First-principles data

Within LAK on r2SCAN geometries, a Ga atom (with a share of the trapped electrons; neighbours O at 1.88, 1.90, 2.05 and 2.16 Å; nearest metal Zn at 2.91 Å; 1.86 Å from the defect) at an O vacancy (charge 0; the missing O was bonded to 1 In, 1 Ga and 1 Zn; nearest metals Zn at 1.6 Å, Ga at 1.9 Å, In at 1.9 Å, Ga at 2.6 Å and Ga at 3.0 Å) in InGaZnO4 (amorphous) (remark: such values missed their lab check; a learned potential made the glass) is found to have a ⁷¹Ga NMR quadrupolar coupling parameter C_Q of -17.6 MHz and a quadrupolar asymmetry of 0.13.